First-principles data

According to DFT-r2SCAN, a neutral Zr vacancy in Ba2ZrNbO6 [R-3] (Zr-rich) has a formation energy of 0.6 eV.
At the DFT-r2SCAN level, a neutral oxygen monovacancy in NaLiBe3O4 [#87] (O-rich) shows a formation energy of 7.4 eV.